Calculated properties

Ge2 Ti3 Zr1 in #107, neutral N interstitial, cell size N_atoms = 30
functional: vdW-DF3-opt1
D(E) averaged from about 0.4 eV below to about 0.4 eV above E_F: 0.895 states/eV per atom